DFT results

InRh<sub>3</sub>Mg<sub>2</sub> (#65), neutral Mg-on-Rh antisite defect (next to 4 In and 4 Mg), 54-atom cell by DFT-r2SCAN → mean density of states in a window of roughly ±0.4 eV centred on E<sub>F</sub> 0.378 states/eV per atom
SnZr<sub>4</sub>Se<sub>10</sub> (#12), ultrathin sheet, 2 layers by HSE06+D3 → cleavage energy E<sub>cl</sub> 0.25 J/m^2
YTi2Ga2 (I4/mmm), (100) surface, 4.0 Å film by HISS (remark: doubtful: it includes the strain energy of another functional's geometry) → γ<sub>surf</sub> 1.60 J/m^2
VNi12Ga3 (P4/mmm) by DFT-PBEsol → lattice parameter a 3.524 Å, lattice parameter c 14.06 Å
HfCoSi (Pnma), (001) surface, 10.5 Å film by DFT-PBEsol → mean density of states in a window of roughly ±0.2 eV centred on E<sub>F</sub> 0.855 states/eV per atom
antifluorite dimagnesium silicide by HSE06@PBE → calculated VBM–CBM gap 0.60 eV [lab value: band gap = 0.77 eV (cubic)]
MgHg2STeSe (P1) by DFT-HSE06 → lattice parameter a 4.373 Å, lattice constant b 6.100 Å, lattice parameter c 7.509 Å, mass density 6.328 g/cm^3, mean nearest-neighbour distance 2.574 Å, average bond length from Te to its 4 closest atoms 2.804 Å
sillimanite (Al<sub>2</sub>SiO<sub>5</sub>) (#62), substitutional Bi on the Si site, 1 in 4 by r²SCAN+rVV10 → total spin moment m<sub>s</sub> of the cell 1 μB, largest atomic spin magnetic moment 0.379 μB
Al<sub>2</sub>BAs<sub>3</sub>, (010) slab, about 11 Å thick (on the ordered crystal's own axes), with P for the outermost As by r²SCAN+D3(BJ) → E<sub>vac</sub> − E<sub>CBM</sub> 3.96 eV
SnAu<sub>3</sub>In (#59) by PET-OMat-S (machine-learned potential) → E<sub>form</sub> -0.17 eV atom⁻¹
Cs3Bi2Cl9 (P321), (0001) surface, 9.4 Å film by MS0 → E<sub>vac</sub> − E<sub>VBM</sub> 6.49 eV
GaNi<sub>2</sub>La<sub>2</sub> (#65) by DFT-PBEsol → lowest ω<sub>opt</sub>(Γ) (< 0 if imaginary) 73.16 1/cm
HgCa<sub>2</sub>I<sub>4</sub> (#166), neutral vacancy on the Hg sublattice, 28-atom cell, from the pure elements by SCAN (remark: doubtful: it includes the strain energy of another functional's geometry) → formation energy -0.14 eV
Cd<sub>2</sub>GeSiP<sub>4</sub> (#82) by BEEF-vdW → hole eff. mass (directional harmonic avg.) 0.233 m_0
ordered InAs<sub>0.5</sub>Sb<sub>0.5</sub> (#122) by DFT-PBEsol → E<sub>form</sub> -0.13 eV atom⁻¹
ZrSSe (#10), neutral vacancy on the Zr sublattice (next to 2 S and 4 Se), 24-atom cell by DSH → calculated maximum gap around the Fermi energy 1.268 eV, calculated electronic gap between occupied and empty levels 1.268 eV [lab value: ZrSSe (P-3m1): band gap = 1.46 eV (single crystal, n-type, approximate)]
LaPt3Al2 (Cmcm), (110) surface, 12.7 Å film by SCAN+rVV10 (remark: doubtful: it includes the strain energy of another functional's geometry) → γ<sub>surf</sub> 1.85 J/m^2
Mo<sub>2</sub>WS<sub>3</sub>Se<sub>3</sub> (#156), neutral vacancy on the Se sublattice (site 2 of 3), 36-atom cell, from the pure elements by HSE06+D3(BJ) (remark: doubtful: it includes the strain energy of another functional's geometry) → formation energy 3.55 eV
Heusler InCu<sub>2</sub>Y(110) surface, 9.2 Å film by DFT-r2SCAN (remark: doubtful: the cells may differ in a second way, such as a distortion that only some of them made, so their differences needn't come from the stated change) → mean density of states in a window of roughly ±0.2 eV centred on E<sub>F</sub> 0.535 states/eV per atom
CdCa<sub>2</sub>Sb<sub>2</sub>(110) surface (#62), 7.7 Å film by BEEF-vdW → E<sub>vac</sub> − E<sub>CBM</sub> 3.58 eV
LaCO (#12), substitutional N on the C site, 1 in 8 by DFT-PBEsol → lattice parameter a 7.039 Å, lattice constant b 3.951 Å, lattice parameter c 7.179 Å, mean shortest interatomic distance from the doping site 1.215 Å, change in average atomic volume -1.265 %
huntite-type TmAl$_{3}$B$_{4}$O$_{12}$, N atom occupying an O lattice site (NO) (site 1 of 3), 1-in-24 replacement by DFT-HSE06 (remark: doubtful) → calculated maximum gap around the Fermi energy 3.747 eV
GaZr<sub>3</sub>O (#63), neutral vacancy on the Ga sublattice, 30-atom cell, from the pure elements by DFT-PBEsol → formation energy 3.06 eV
AlNiSc(10-10) surface (#189), 17.7 Å film by DFT-PBEsol → calculated VBM–CBM gap 0.00 eV
Al<sub>3</sub>In<sub>4</sub>PAs<sub>6</sub> (#160), neutral vacancy on the As sublattice (site 4 of 6), 42-atom cell, from the pure elements by DFT (LDA) (remark: doubtful: it includes the strain energy of another functional's geometry) → formation energy 2.34 eV
MgCd2ZnTe4 (R3m), P substituting for Te (next to 1 Cd and 3 Zn), 1 in 16 by DFT-r2SCAN → energy of substitution 1.77 eV
InAg<sub>2</sub>Au<sub>3</sub>(001) surface (#10), 19.2 Å film by DFT-HSE06 → WF 4.33 eV
In<sub>3</sub>Cu<sub>2</sub>RhMg<sub>3</sub>, (10-10) slab, about 13 Å thick (on the ordered crystal's own axes) by AM05 → calculated VBM–CBM gap 0.00 eV
Ga<sub>7</sub>P<sub>2</sub>AsSb<sub>4</sub> (#160), neutral vacancy on the P sublattice (site 2 of 2), 42-atom cell by DFT-HSE06 → calculated electronic gap between occupied and empty levels 0.000 eV
Cd<sub>3</sub>Mg<sub>2</sub>S<sub>4</sub>Te (#160), neutral Cd-on-Mg antisite defect (next to 1 S and 3 Te), 40-atom cell by Hartree-Fock → calculated maximum gap around the Fermi energy 6.652 eV, calculated electronic gap between occupied and empty levels 6.652 eV
Sc4Ni6SnGe3 (Pm) by DFT-PBEsol → mean density of states in a window of roughly ±0.4 eV centred on E<sub>F</sub> 0.644 states/eV per atom, mixing enthalpy with respect to R3m Sc<sub>2</sub>Ni<sub>3</sub>Sn<sub>2</sub> and R3m Sc<sub>2</sub>Ni<sub>3</sub>Ge<sub>2</sub> 9.093 meV/atom
Pd<sub>3</sub>CoLa<sub>2</sub>Ge<sub>4</sub> (#99) by DFT-HSE06 → mean density of states in a window of roughly ±0.4 eV centred on E<sub>F</sub> 0.473 states/eV per atom